DFT results

## Sr2RhIrIn4 (Amm2)
r2SCAN results
enthalpy of formation: -0.56 eV per atom

## orthorhombic Cl<sub>6</sub>K<sub>2</sub>V (#71)
r2SCAN+U+rVV10 results
enthalpy of formation: -1.75 eV per atom

## tetragonal Al<sub>14</sub>Cr (#136)
r2SCAN results
enthalpy of formation: 0.04 eV per atom

## rhombohedral BiBr<sub>6</sub>RbTl<sub>2</sub> (#146)
r2SCAN+rVV10 results
enthalpy of formation: -1.08 eV per atom